Simulation summary

tetragonal SrTiO₃ (I4/mcm), substitutional Rh on the Ti site, charge 0, spin 1/2, about C1 symmetry, nucleus: Sr with 12 O at 2.64 to 2.88 Å, 3.36 Å from the atom with the most spin | HSE (remark: some of the distortion may be the host's own; the isotropic part lacks core polarization) | ⁸⁷Sr hyperfine principal value A_1 (ordered by increasing magnitude) -0.27 MHz | principal HFCC A(⁸⁷Sr), intermediate in magnitude -0.36 MHz | ⁸⁷Sr principal hyperfine coupling constant of largest magnitude -0.90 MHz